According to DD-RSH-CAM, LiHBrI (space group Pm) has a calculated Eg (direct) of 6.257 eV. At the r2SCAN level, MnP-type PtGe (biaxially strained by +3% in the (001) plane) shows a N(E) within ~0.2 eV of EF of 0.232 states/eV per atom, a strain energy Es of 19.92 meV per atom and a mean in-plane stress σ∥ (positive = tensile) of 6.206 GPa. At the MS2 level, AgAl3 (space group P4/nmm) (remark: doubtful: the k-mesh, or the interpolation on it, may be too coarse) shows a N(E) within ~0.2 eV of EF of 0.305 states/eV per atom. At the HSE06 level, CaLaAgGa (space group F-43m) (at the lattice parameters of CaLaCuGa) (remark: without LO-TO splitting) shows an ω_max(Γ) of 184 1/cm. At the PBEsol level, YGaH6 (space group R-3m) (biaxially strained by +2% in the (0001) plane) shows a volume of 8.5 Å3/atom. According to HSE06, Y2NBi (space group P4/nmm) has a volume of 23.2 Å3/atom. At the HSE06 level, FeCoSi2 (space group P4/mmm) shows a calculated bandgap of 0.00 eV. At the PBEsol level, YRh2NiB (space group P4/mmm) (-2% uniaxial strain along [100]) shows a N(E) within ~0.2 eV of EF of 0.069 states/eV per atom, a strain energy Es of 5.485 meV per atom and an axial stress under uniaxial loading (tensile positive) of -6.495 GPa. At the r²SCAN50 level, CsYS2 (space group R-3m) shows a calculated Eg (direct) of 6.230 eV. According to GFN1-xTB (tight binding), In2Al2As3Bi (space group R3m) has a volume of 26.8 Å3/atom. According to r2SCAN, SnGe5C2 (space group R3m) (biaxially strained by +1.5% in the (0001) plane) has a volume of 19.2 Å3/atom. According to PET-OMAD-S (machine-learned potential), CdHgTe2 (space group P-4m2) (at 8 GPa) (remark: without LO-TO splitting) has an ω_max(Γ) of 196 1/cm. According to r2SCAN, Ba2Zn2SiPb (space group P-6m2) (+1.5% shear strain between [1-100] and [11-20]) (remark: without LO-TO splitting) has an ω_max(Γ) of 222 1/cm. According to rVV10, Fe2CoMn2Ni (space group P4mm) (at the lattice parameters of Fe2CoPt2Ni) has a N(E) within ~0.2 eV of EF of 1.653 states/eV per atom, a spin polarisation in the vicinity of the Fermi level of -36.80 % and a maximum local spin moment of 3.149 μB. As measured, unstrained VO2 (low-temperature phase, P21/c) has a highest zone-centre phonon of 710 cm⁻¹ (infrared-active, E perpendicular to a_m, infrared spectroscopy). At the PET-OMat-S (machine-learned potential) level, VO2 (space group Fm-3m) (at the lattice parameters of CrO2) (remark: without LO-TO splitting) shows an ω_max(Γ) of 560 1/cm. According to r2SCAN, InAl4P3As2 (space group Imm2) (biaxially strained by -3.6% in the (001) plane) has a lowest zone-center optical phonon frequency (negative if imaginary) of 62.00 1/cm.